First-principles data

MACE-MPA-0 (machine-learned potential) run on CuPt₉Cr₂ in I4/mmm, I4/mmm ordering, 67% unlike pairs finished: Voigt–Reuss–Hill shear modulus = 94.29 GPa, Young's modulus (Voigt–Reuss–Hill average) = 249.7 GPa, highest Γ-point phonon frequency of the simulation cell = 217.2 cm^-1, energy relative to the P4/mmm ordering = 2.781 meV per atom, Poisson's ratio from the Hill-averaged bulk and shear moduli = 0.324, polycrystalline longitudinal elastic wave velocity vl = 4.514 km/s
PET-OMat-S (machine-learned potential) run on InB₃N₄ in Cm finished: lowest optical phonon frequency at Γ (imaginary shown as negative) = 162.3 cm^-1
GGA-PBEsol run on AlHf₇C₂N₂ in Pmm2, P = 16 GPa finished: average volume per atom = 14.0 Å³ per atom
B1WC run on CaReF6 in R-3 finished: total magnetic moment per atom = 0.38 Bohr magnetons per atom